zinc-blende ZnS [F-43m], Ge on S's site by DD-RSH-CAM (remark: this charge state isn't settled) => nearest-neighbour Ge–Zn distance, charge state -1 2.33 angstrom, germanium displacement from the lattice site in the -1 charge state 0.12 angstrom, nearest-neighbour Ge–Zn distance, charge state -2 2.29 angstrom, germanium displacement from the lattice site in the -2 charge state 0.05 angstrom
Σ27 (115)[1-10] symmetric tilt GB in fcc Cu containing Mo, 1.0 at/nm² of solute by DFT-PBEsol (remark: the same calculation in r2SCAN missed its lab check; may depend on the cell's size) => solute segregation energy from its most stable site in bulk Cu to the most favourable segregation site (negative for exothermic segregation) -0.45 eV
amorphous In-Ga oxide (In:Ga = 3:1), O atom (bonded to 3 In and 1 Ga at 2.12 to 2.23 Å), defect-free, quenched sample 7 by HSE06 on r2SCAN geometries (remark: such values missed their lab check; a learned potential made the glass) => ¹⁷O quadrupolar coupling constant C_Q -2.62 MHz
reaction 9 Cu(P(CH3)3)(acac)(g) + 9 [Al(CH3)2Cl]2(g) → Cu9Al4(s) + 9 Al(acac)Cl2(g) + 5 Al(CH3)3(g) + 9 P(CH3)3(g) + 21 CH3(g), acac: acetylacetonate by rev-vdW-DF2 (remark: this method missed its lab check, putting depositions too far uphill) => ZPE-uncorrected reaction energy (electronic energies only) 26.83 eV, ΔG<sub>rxn</sub> (200 °C, each gas at 1 bar) 7.02 eV, ΔG<sub>rxn</sub> (300 °C, each gas at 1 bar) 3.47 eV, ΔG<sub>rxn</sub> (400 °C, each gas at 1 bar) -0.02 eV
bare bixbyite In2O3(111), reaction MoO2Cl2 → MoO2Cl* + Cl* (dissociative adsorption), 1.78 nm² surface cell by ωB97M-V//r2SCAN+rVV10 (remark: not checked against measurements; the product has a lower form) => reaction energy ΔE, separated reactants → product -2.84 eV, reaction energy relative to the separated reactants, product at the best site found -3.22 eV
F on O's site in amorphous In-Ga-Zn oxide (In:Ga:Zn = 2:1:2), at an O site originally bonded to Zn at 2.01 Å, In at 2.08 Å, In at 2.19 Å, In at 2.24 Å by DFT-HSE06 (remark: a learned potential made the glass; not checked against measurements; one site in one model) => Fermi level, counted upwards from the conduction band minimum, at which the ion takes two electrons and parts into a neutral O vacancy and a distant ion (charge +1) 0.55 eV
α-cristobalite SiO2(101) with 4.9 single silanols per nm², reaction O-H* + SiHMe(OEt)2 → O-SiHMe(OEt)* + EtOH (first ligand exchange), 1.63 nm² cell by HSE06-D3(BJ)//r2SCAN+rVV10 (remark: r2SCAN+rVV10 missed its lab check on barriers) => E<sub>act</sub> (adsorbed reactants → TS) 1.20 eV, E<sub>TS</sub> relative to the separated reactants 0.10 eV, reverse energy barrier from the product state before desorption 1.22 eV, largest energy rise from any state to any later state along the reaction coordinate, including product desorption 1.20 eV
amorphous In-Ga oxide (In:Ga = 1:2), O atom (bonded to 3 Ga at 1.85 to 1.91 Å), defect-free, quenched sample 7 by DFT-r2SCAN (remark: such values missed their lab check; a learned potential made the glass) => ¹⁷O quadrupolar coupling constant C_Q 5.59 MHz, quadrupolar asymmetry parameter η<sub>Q</sub> 0.16
hydroxylated α-Al2O3(0001), with 15.3 bridging OH per nm², reaction O-SiH(NMe2)2* + H2O → O-SiH(NMe2)(OH)* + HNMe2 (co-reactant's ligand exchange; following O-H* + SiH(NMe2)3 → O-SiH(NMe2)2* + HNMe2; the grafted Si is bonded to one O of the surface), 1.37 nm² cell by r2SCAN+rVV10 (remark: charges from the smooth valence density) => Bader charge on the reacting Si atom in the transition state 2.98 e, Bader charge on the reacting N atom in the transition state -1.42 e, Bader charge on the reacting O atom in the transition state -1.34 e, Bader charge on the reacting H atom in the transition state 0.56 e
interstitial Ru in amorphous Hf<sub>2</sub>Si<sub>2</sub>O<sub>5</sub>N<sub>2</sub>, charge state q = +1, arithmetic mean over cells by PBEsol on r2SCAN geometries (remark: not checked against measurements; a learned potential made the glass; a lower path may be missing; an electronic state is unsure) => effective migration barrier over 10 Å, measured from the lowest site 2.35 eV
the aqueous reaction HF + Zr(OH)3(OZrF2(OH)) → ZrF3(OH) + Zr(OH)4, undissociated molecules at 1 mol/L in pure water, no explicit solvent by DLPNO-CCSD(T)/CBS//B3LYP-D4 plus ωB97M-V/SMD solvation (remark: checked against only a few measurements; the continuum hydrates HF too weakly) => reaction Gibbs energy Δ<sub>r</sub>G at 25 °C -33.0 kJ/mol
cubic Al<sub>4</sub>Sb<sub>3</sub>As [P-43m, No. 215], substitutional tungsten on the aluminum site, ordered phase of the alloy, optimal growth conditions for incorporation, chemical potentials of 0 eV (W) and -0.48 eV (Al) relative to their elemental references by r2SCAN+rVV10 with HSE06 band edges (remark: not checked against measurements) => formation energy (E<sub>F</sub> = E<sub>g</sub>/2) 3.48 eV
aminated m-HfO<sub>2</sub>(001) with 3.8 bridging NH<sub>2</sub>/nm² and 3.8 bridging OH/nm², C atom (in C4F5; bonded to 2 C and F) of reacted hexafluorobutadiene (split into C4F5 (on O) and F (on Hf)), coverage = 0.95/nm2 by HSE06 ΔSCF on r2SCAN+rVV10 geometries (remark: not checked against measurements; the surface is metastable, as it has a lower form; other products may be lower) => ΔE<sub>B</sub>(C 1s) relative to C(2 C, F) in gaseous C<sub>4</sub>F<sub>6</sub> -2.30 eV
HfB2 [P6/mmm], Pt migration by the vacancy mechanism, on Hf's site, paired with a vacancy of Hf by PBEsol on r2SCAN geometries (remark: not checked against measurements; an upper bound; activation energies built on it missed their lab check) => migration energy in the (001) plane 5.01 eV, upper limit on the migration energy for diffusion in all three dimensions 8.76 eV, maximum saddle-point energy of the dopant-moving jumps, with the lowest dopant–vacancy pair as zero 1.24 eV
free-standing (101) slab of tetragonal (P42/nmc) ZrO<sub>2</sub> with 6 cation layers, bare slab with 1 Be replacing surface-layer Zr and 1 oxygen vacancy per 45 Å² in-plane cell, indices in the 3.6 × 3.6 × 5.2 Å basis by LDA on r2SCAN+rVV10 geometries (remark: the same calculation in r2SCAN+rVV10 missed its lab check; the doped film is only metastable with the dopants in the middle) => Be dopant segregation energy referenced to the mid-film position, negative for favorable segregation -1.581 eV per Be
additional F atom in a-W<sub>2</sub>C, in one cell, at the highest saddle of the easiest endless path, with nearby atoms W 2.13, W 2.18, W 2.24, C 2.26, C 2.40, W 2.48, W 2.65, W 2.72 Å away, without zero-point energy by DFT-r2SCAN (remark: not checked against measurements; for H in metallic glasses such barriers are mostly above the measured ones; a learned potential made the glass) => permeation activation energy (per atom, referenced to gas-phase F<sub>2</sub>) 0.57 eV
bare AlN(10-10), ordered monolayer of the carboxylic acid C7H6O2 (R-COOH → RCOO* + H*, R = phenyl, H* on a surface anion), 2.59 molecules per nm², 2 per cell by optB88-vdW on rev-vdW-DF2 geometries (remark: this kind of calculation missed its lab check; such changes were mostly too negative) => change in work function after coating, taken as the vacuum-level step with band bending neglected -1.63 eV
amorphous In-Ga-Zn-O (In:Ga:Zn = 1:3:2), O atom (of a hydroxyl; neighbours Ga at 1.91 Å (which has 4 O), Ga at 1.94 Å (5 O); H at 0.997 Å; 1.0 Å from the defect) at interstitial H (charge +1; as a hydroxyl; nearest metals Ga at 2.4 Å, Ga at 2.5 Å, Ga at 2.5 Å, Zn at 2.6 Å and In at 3.1 Å) by LAK ΔSCF on r2SCAN geometries (remark: a learned potential made the glass; without the cell's charged background, about 0.2 eV higher per unit of positive charge) => XPS chemical shift ΔE<sub>b</sub> of the O 1s level relative to its mean in the defect-free film 2.12 eV
zinc-blende BAs, vacancy–silicon defect pair (V<sub>B</sub>–Si<sub>B</sub>), charge -2, atom: As with 2 B at 2.08 Å and 1 Si at 2.26 Å, 1.8 Å from the defect by PBEsol ΔSCF on r2SCAN geometries (remark: such values missed their lab check; one k-point can split like atoms by about 0.3 eV) => As 3d XPS chemical shift relative to the defect-free host -1.70 eV
C [Fd-3m], Al on C's site next to Ge on C's site, in its lowest form at each charge by DD-r2SCAN (remark: the pair may not be bound) => relaxation volume ΔV<sub>rel</sub> of the 0 charge state 19.2 Å^3, slope of the defect formation energy versus biaxial strain in the (001) plane (tensile positive) for charge state 0 -1003 meV/%, dE_f/dε for uniaxial stress ∥ [110] (ε > 0 in tension, q = 0, min. over orientations) -613 meV/%, strain sensitivity of the defect formation energy under [110] uniaxial tensile stress, signed maximum over orientations (q = 0) -380 meV/%
ZnO(10-10) (wurtzite), fluorinated, 11.9 F per square nanometre, surface Zn atom (bonded to 2 F and O, and to Cl of the adsorbate; 1.2 Å below the adsorbate-free surface's top heavy atom) beside reacted SiMe3Cl (split into C3H9Si (on F) and Cl (on Zn)), coverage = 0.75/nm2 by r2SCAN on r2SCAN+rVV10 geometries (remark: the surface is metastable, as it has a lower form; other products may be lower) => ground-state Bader charge of Zn 1.41 e, final-state Bader charge of Zn, including the core-hole charge 2.00 e
gaseous Hf(SiCl3)Cl3, name: trichloro(trichlorosilyl)hafnium by G0W0@ωB97X-D3(BJ)//ωB97X-D3(BJ) (remark: not checked against measurements) => ionization energy of occupied level 7, counted from the highest, degenerate levels grouped 13.7 eV, ionization energy of occupied level 8, counted from the highest, degenerate levels grouped 13.8 eV, ionization energy of occupied level 9, counted from the highest, degenerate levels grouped 14.5 eV, ionization energy of occupied level 10, counted from the highest, degenerate levels grouped 17.5 eV, ionization energy of occupied level 11, counted from the highest, degenerate levels grouped 25.3 eV, ionization energy of occupied level 12, counted from the highest, degenerate levels grouped 26.3 eV
gas-phase reaction Mo(CH<sub>3</sub>O)<sub>2</sub>F<sub>4</sub> + CH<sub>3</sub>OH → Mo(CH<sub>3</sub>O)<sub>3</sub>F<sub>3</sub> + HF by r2SCAN-D4//ωB97X-D3(BJ) (remark: the same calculation in ωB97M-V missed its lab check on activation energies) => enthalpy barrier at 298 K with respect to the free reactants on the singlet potential energy surface 28.9 kJ/mol
4H-SiC(0001), with one OH on each top Si atom, ordered monolayer of the silanetriol C11H26O4Si (O-H* + R-Si(OH)3 → O-Si(OH)2R* + H2O, R = 11-hydroxyundecyl), 4.07 molecules/nm², 1 per cell by optB88-vdW on rev-vdW-DF2 geometries (remark: this kind of calculation missed its lab check; on the hexagonally stacked one of this polytype's two terraces; such changes were mostly too negative; the silanes aren't cross-linked; the uncoated slab has two close forms, which differ in work function) => change in work function after coating, taken as the vacuum-level step with band bending neglected 0.71 eV